DFT results

monoclinic In1 Pd3 Sn1 [C2/m] was studied in r2SCAN, where its DOS within ~0.2 eV of EF equals 0.298 states/eV per atom.
A neutral N vacancy defect (site 1 of 4) in orthorhombic ordered Ga0.75Al0.25N [Fmm2] (32-atom host supercell) was studied in LDA (remark: doubtful: the moment doesn't fit the electron count, so bands are partly filled on this k-mesh), where its net spin magnetic moment per cell equals 0.564 μB and its largest local magnetic moment (spin contribution) equals 0.094 μB.
Neutral antisite Fe on the Ag sublattice in tetragonal Ag2 Fe1 Pd9 [P4/mmm] (24-atom supercell, referenced to the pure elements) was studied in MACE-MPA-0 (machine-learned potential), where its ΔEf equals -0.16 eV.
Within PBEsol, Zr3TiCo4Ge4 [Cm] is found to have a formation energy from the elements of -0.68 eV atom⁻¹.
Within PET-MAD-S 1.6+D3(BJ) (machine-learned potential), trigonal Br6 Ge1 Rb1 Sc1 [P312] is found to have an arithmetic mean of the Voigt and Reuss shear moduli of 5.35 GPa, an isotropic Young's modulus in the Voigt–Reuss–Hill (VRH) scheme of 14.25 GPa, a C11 of 28.87 GPa, a C12 of 15.55 GPa, a C13 of 11.23 GPa and a C33 of 12.07 GPa.
A substitutional Cd impurity at the Zn site in orthorhombic ordered Mg0.5Zn0.5S [Pmn2_1] (1 out of 16) was studied in MACE-MPA-0 (machine-learned potential), where its energy of substitution equals 0.34 eV.
Within r2SCAN, trigonal Ba1 O9 Sr2 Ti3 [P-3m1] is found to have a unit-cell edge length a of 5.577 angstrom and a lattice parameter c of 6.824 angstrom.
monoclinic Pt1 Sn2 [P2_1/c] was studied in PET-OMAD-S (machine-learned potential), where its formation energy from the elements equals -0.45 eV atom⁻¹.
triclinic ordered Ir2Te2.25S0.75 [P1] was studied in r2SCAN-L, where its calculated energy band gap equals 0.00 eV.
orthorhombic Au3 Pt1(110) [Pmmm] (4.6-Å-thick slab) was studied in HSE06, where its calculated energy band gap equals 0.00 eV.
Within MACE-MPA-0+D3(BJ) (machine-learned potential), triclinic In3 P1 Si3 Te8 [P1] (pair arrangement: intermediate) is found to have a defect pairing energy (negative when pairing is favourable) of 0.053 eV.
Within HSE12s, a sheet of YInI6 is found to have a calculated widest gap in the density of states around EF of 2.778 eV and a calculated E_gap (HOMO-LUMO) of 2.778 eV.
Within HSE06, orthorhombic ordered Cd0.8Zn0.2S0.2Te0.8(100) [Imm2] (4.4-Å-thick slab) (remark: doubtful: it includes the strain energy of another functional's geometry) is found to have an E_surf of 0.20 J m⁻².
Ti substituting for In in zinc-blende InSb [F-43m] (1 in 16) was studied in SCAN (remark: doubtful: the moment doesn't fit the electron count, so bands are partly filled on this k-mesh), where its net spin magnetic moment per cell equals 0.750 μB and its largest local magnetic moment (spin contribution) equals 0.886 μB.
Within PET-MAD-S 1.6 (machine-learned potential), tetragonal Ag4 Cu3 [I4/mmm] is found to have a formation energy from the elements of 0.05 eV atom⁻¹.
Within AM05, neutral interstitial Cu in rhombohedral La3 Mo1 O6 [R-3] (40-atom supercell, referenced to the pure elements) (remark: not the ground state; doubtful: it includes the strain energy of another functional's geometry) is found to have a ΔEf of 3.12 eV.